compound & symmetry & system & method & remark & result \\
\hline
ZnTe & F-43m & Ge on Zn's site & r2SCAN+rVV10 & - & number of unpaired electrons in the +2 charge state 0.0; number of unpaired electrons in the +1 charge state 1; number of unpaired electrons in the 0 charge state 0.0; number of unpaired electrons in the -2 charge state 0.0; on-site magnetic moment of Ge in the +1 charge state, integrated over the PAW sphere 0.14 μ_B \\
gas-phase dissociative ionization e⁻ + BMe2(NHtBu) → BMe2 + NHtBu⁺ (rearranged) + 2 e⁻ & - & - & r2SCAN-D4//ωB97X-D3(BJ) & not checked against measurements & thermodynamic threshold (T = 0 K) 10.17 eV \\
gaseous Zn(iPr)2 & - & name: diisopropylzinc & binary-encounter-Bethe (BEB) theory on Hartree-Fock orbitals with an ωB97M-V threshold & not checked against measurements & Maxwellian electron-impact ionization rate coefficient at T_e = 2 eV 5.9e-16 m³/s; Maxwellian electron-impact ionization rate coefficient at T_e = 3 eV 4.2e-15 m³/s; Maxwellian electron-impact ionization rate coefficient at T_e = 5 eV 2.6e-14 m³/s; Maxwellian electron-impact ionization rate coefficient at T_e = 10 eV 1.3e-13 m³/s \\
B1 MgO & - & H_i–v_Mg complex, lowest-energy configuration for each charge state & DFT-HSE06 & not checked against measurements & E(+/0) - E_VBM 0.24 eV; pressure dependence of the (+1/0) level above E_V, d(E_T − E_V)/dP -5 meV/GPa; pressure coefficient of the energy separation from the (+1/0) level up to the CBM 70 meV/GPa \\
low-density a-InGaZnO4 (ρ = 4.75 g/cm³) & - & O atom (bonded to 2 Ga and 1 Zn at 1.83 to 2.01 Å), quenched, defect-free, sample ID 6 & LAK on r2SCAN geometries & such values missed their lab check; a learned potential made the glass & ¹⁷O C_Q 5.48 MHz \\
slab model of the orthorhombic Pca21 Hf0.5Zr0.5O2 (010) surface (free-standing, 6 cation layers) & - & polar axis c, Hf and Zr in alternate planes, with 1 × (3 O replaced by 2 N) on each face per 27 Å² cell & r2SCAN+rVV10 & not checked against measurements & mean M–(μ_4-N) bond distance on the face with the higher vacuum energy level 2.17 angstrom; avg. N Bader charge (bound to 4 cations, higher-E_vac face) -1.72 e; mean M–(μ_2-O) bond distance on the face with the higher vacuum energy level 2.02 angstrom; avg. O Bader charge (bound to 2 cations, higher-E_vac face) -1.30 e \\
gas-phase reaction TaMe4 → TaMe3 + Me & - & - & a collision-limit estimate on PBE0-D3(BJ) & not checked against measurements; a ground state's spin is unsure & log10 of an upper bound on the high-pressure rate constant in s⁻¹ at 200 °C -15.1; log10 of an upper bound on the high-pressure rate constant in s⁻¹ at 300 °C -9.3; log10 of an upper bound on the high-pressure rate constant in s⁻¹ at 400 °C -5.2 \\
4H-SiC & - & Nb_Si, k configuration on the Si sublattice, M(q = 0) = 1 μ_B, M(q = -1) = 2 μ_B & HISS & - & ΔQ (0/-1) 1.29 amu^½ Å; maximum atomic displacement between charge states 0 and -1 0.11 angstrom \\
gaseous WS2⁻ & - & quartet, anion of: tungsten disulfide & ωB97X-D3(BJ) & - & Hirshfeld charge q(W) 0.03 e; Hirshfeld net atomic charge on each sulfur -0.51 e; Hirshfeld N_α − N_β for the W atom 2.99; spin population (Hirshfeld) of each sulfur atom 0.01 \\
wurtzite GaN & P63mc & interstitial O, charge -1, spin 1/2, about Cs symmetry, nucleus: Ga with 4 N at 1.83 to 1.97 Å, 1.83 Å from the atom with the most spin & r2SCAN on HSE06 geometries & this charge is never the stable one & Voronoi atomic spin population ρ -0.004 electrons \\
m-HfO2(001) on a-SiO2 & - & Hf atom (bonded to 5 O at 2.04 to 2.17 Å and 1 Si at 2.79 Å; 2.1 Å from the defect's centre; 1.2 Å into the monoclinic HfO2 from the interface) at an O vacancy (charge 0; 0.5 Å into the monoclinic HfO2 from the interface) in a stack & PBEsol ΔSCF on HSE06 geometries & atoms' shifts narrowly missed their lab check; one small model of the interface; the frozen core made Hf's shifts 21% too large in test molecules & defect-induced shift in the Hf 4f binding energy of the same atom -0.35 eV; initial-state contribution to the Hf 4f core-level shift relative to the same atom without the defect -0.14 eV; final-state (screening) contribution to the Hf 4f binding energy shift relative to the same atom in the defect-free structure -0.21 eV \\
bond-breaking step that turns adsorbed CHOH into adsorbed COH plus hydrogen adatom on Al/Co-terminated CoAl(110) & - & - & harmonic transition-state theory on optB88-vdW//rev-vdW-DF2 & the same calculation in rev-vdW-DF2 missed its lab check on barriers; no saddle, as the path falls straight to the products & lg(k_fwd/s⁻¹) at 200 °C 13.0; lg(k_fwd/s⁻¹) at 300 °C 13.1; lg(k_fwd/s⁻¹) at 400 °C 13.1; log10 of the reverse rate constant in s⁻¹ at 300 °C, per site at unit coverages 4.1 \\